Computed values

Q: What does r2SCAN meta-GGA give for ScTi₂Nb (No. 123)?
A: The mean Sc Bader volume is 14.7 Å³, the mean Ti Bader volume is 18.6 Å³ and the mean Nb Bader volume is 25.8 Å³.

Q: What does r2SCAN meta-GGA give for La₃Au₃Si₂ (No. 63)?
A: The mean La Bader volume is 22.9 Å³, the mean Au Bader volume is 28.5 Å³ and the mean Si Bader volume is 22.0 Å³.

Task: estimate the r2SCAN meta-GGA result for Nb₁₄MoAl (No. 123).
Answer: mean Nb Bader volume 17.7 Å³, mean Mo Bader volume 19.1 Å³ and mean Al Bader volume 16.7 Å³

Task: estimate the r2SCAN meta-GGA result for SrMgRhSn2 (P4/nmm).
Answer: mean Sr Bader volume 20.3 Å³, mean Mg Bader volume 8.8 Å³, mean Rh Bader volume 24.7 Å³ and mean Sn Bader volume 35.3 Å³

Q: What does r2SCAN meta-GGA give for Ni₈Si₂As (No. 71)?
A: The mean Ni Bader volume is 10.9 Å³, the mean Si Bader volume is 10.5 Å³ and the mean As Bader volume is 13.9 Å³.

Q: What does r2SCAN meta-GGA give for Hf₄ZrC₅ (No. 87)?
A: The mean Hf Bader volume is 11.2 Å³, the mean Zr Bader volume is 11.2 Å³ and the mean C Bader volume is 14.0 Å³.

Task: estimate the r²SCAN+rVV10 result for Ba₃GdScS₆ (No. 167).
Answer: mean Ba Bader volume 26.4 Å³, mean Gd Bader volume 17.8 Å³, mean Sc Bader volume 9.9 Å³ and mean S Bader volume 30.8 Å³

Task: estimate the r²SCAN+rVV10 result for RhIrSb₆ (No. 12).
Answer: mean Rh Bader volume 19.7 Å³, mean Ir Bader volume 22.6 Å³ and mean Sb Bader volume 26.0 Å³

Task: estimate the r²SCAN+rVV10 result for C₉H₈N₂O₂S (No. 4).
Answer: mean C Bader volume 9.5 Å³, mean H Bader volume 6.0 Å³, mean O Bader volume 13.3 Å³, mean N Bader volume 13.1 Å³ and mean S Bader volume 33.5 Å³

Q: What does r2SCAN meta-GGA give for Nb5Si3B (P63/mcm)?
A: The mean Nb Bader volume is 13.8 Å³, the mean Si Bader volume is 17.6 Å³ and the mean B Bader volume is 11.1 Å³.

Task: estimate the r2SCAN meta-GGA result for CeCd(PO4)2 (I-4m2).
Answer: mean Ce Bader volume 14.9 Å³, mean Cd Bader volume 13.2 Å³, mean P Bader volume 2.8 Å³ and mean O Bader volume 14.2 Å³

Q: What does r²SCAN+rVV10 give for Rb₂AlBr₅ (No. 107)?
A: The mean Rb Bader volume is 29.3 Å³, the mean Al Bader volume is 5.4 Å³ and the mean Br Bader volume is 39.7 Å³.

Q: What does r2SCAN meta-GGA give for Ca₂LaNi₂Pt₇ (No. 166)?
A: The mean Ca Bader volume is 12.8 Å³, the mean La Bader volume is 20.0 Å³, the mean Ni Bader volume is 11.7 Å³ and the mean Pt Bader volume is 20.6 Å³.

Q: What does r²SCAN+rVV10 give for C₁₂H₈Br₂N₂O₂ (No. 14)?
A: The mean C Bader volume is 10.5 Å³, the mean H Bader volume is 6.2 Å³, the mean O Bader volume is 15.8 Å³, the mean N Bader volume is 7.6 Å³ and the mean Br Bader volume is 35.1 Å³.

Task: estimate the r2SCAN meta-GGA result for MnFeAs₄ (No. 10).
Answer: mean Mn Bader volume 11.1 Å³, mean Fe Bader volume 10.9 Å³ and mean As Bader volume 19.4 Å³

Q: What does r²SCAN+rVV10 give for Au₄GaBi₅ (No. 12)?
A: The mean Au Bader volume is 23.4 Å³, the mean Ga Bader volume is 13.7 Å³ and the mean Bi Bader volume is 29.2 Å³.

Task: estimate the r2SCAN meta-GGA result for Ti2Ga (P63/mmc).
Answer: mean Ti Bader volume 12.9 Å³ and mean Ga Bader volume 22.5 Å³

Q: What does r2SCAN meta-GGA give for CaPdAg (No. 74)?
A: The mean Ca Bader volume is 14.5 Å³, the mean Pd Bader volume is 23.8 Å³ and the mean Ag Bader volume is 22.1 Å³.

Q: What does r2SCAN meta-GGA give for Rh₂AuSi₄ (No. 166)?
A: The mean Rh Bader volume is 18.4 Å³, the mean Au Bader volume is 21.6 Å³ and the mean Si Bader volume is 12.8 Å³.

Task: estimate the r2SCAN meta-GGA result for Sc3C4 (P4/mnc).
Answer: mean Sc Bader volume 9.8 Å³ and mean C Bader volume 13.8 Å³

Q: What does r2SCAN meta-GGA give for TaV₂Au₂ (No. 139)?
A: The mean Ta Bader volume is 18.0 Å³, the mean V Bader volume is 11.8 Å³ and the mean Au Bader volume is 19.8 Å³.

Task: estimate the r2SCAN meta-GGA result for Mg₂Ga₃ (No. 127).
Answer: mean Mg Bader volume 7.2 Å³ and mean Ga Bader volume 26.8 Å³

Q: What does r2SCAN meta-GGA give for VMo15 (Cmmm)?
A: The mean V Bader volume is 10.8 Å³ and the mean Mo Bader volume is 15.8 Å³.

Task: estimate the r2SCAN meta-GGA result for Ti₈V₂Ir (No. 12).
Answer: mean Ti Bader volume 13.8 Å³, mean V Bader volume 19.6 Å³ and mean Ir Bader volume 29.4 Å³